Simulation summary

[DFT-PBEsol] monoclinic Pb5SnSe4Te2 (space group Pm, #6): unit cell dimension a = 7.208 Å, lattice constant b = 3.953 Å, cell parameter along the c axis = 12.53 Å, mass density = 8.025 g/cm^3, mean NN distance = 3.062 Å, conventional unit-cell parameter β = 90.06 degrees